Computed values

MnP-type NiSi [Pnma], +2% uniaxial strain along [100] by r2SCAN -> maximum distance from Ni to its first-shell neighbors 2.709 Å, avg. transverse strain ε_T -0.630 %
NiNb5 [Cmmm], under biaxial strain of -2% in the (001) plane by r2SCAN -> maximum distance from Ni to its first-shell neighbors 3.376 Å, (001) out-of-plane strain 2.203 %
wolframite WNiO4, under biaxial strain of +1.5% in the (010) plane by HSE06 (remark: not the ground state) -> maximum distance from Ni to its first-shell neighbors 2.091 Å, (010) out-of-plane strain -1.326 %
NiCu2Sn4 [C2/m], -1% uniaxial strain along [001] by r2SCAN -> maximum distance from Ni to its first-shell neighbors 2.826 Å, avg. transverse strain ε_T 0.349 %
Bi2Pd8PtNi [C2/m], P = 1.5 GPa by r2SCAN -> maximum distance from Ni to its first-shell neighbors 2.837 Å, volume strain ε_V -0.904 %
orthorhombic NiGe [Pnma], under uniaxial strain of +2% in the [001] direction by r2SCAN -> maximum distance from Ni to its first-shell neighbors 2.882 Å, avg. transverse strain ε_T -0.622 %
Al4Ni2TaTi [Pmm2], under uniaxial strain of -2% in the [001] direction by r2SCAN -> maximum distance from Ni to its first-shell neighbors 2.929 Å, avg. transverse strain ε_T 0.638 %
Rh2Ni3 [Immm] by r2SCAN -> maximum distance from Ni to its first-shell neighbors 2.607 Å
Sn2Cu2Ni3Co [Fmmm] by r2SCAN -> maximum distance from Ni to its first-shell neighbors 2.696 Å